| formula | case | functional | remark | energy of mixing from HfSSe and HfSTe as such sheets [meV/atom] |
|---|---|---|---|---|
| ordered HfSTe0.5Se0.5 | 2D sheet | PET-MAD-S 1.6 (machine-learned potential) | doubtful: the cell and its end members may not have kept one structure | -1.091 |